DFT results

| Compound | Symmetry | Functional | Result |
|---|---|---|---|
| MgGeO3 | R3c | time-dependent r2SCAN | energy loss at the strongest EEL peak by time-dependent density functional theory 24.3 eV |
| MoOF4 | #4 | r2SCAN+D4 | ρ_calc 3.73 g cm⁻³; energy above the convex hull of competing phases -39 meV atom⁻¹ |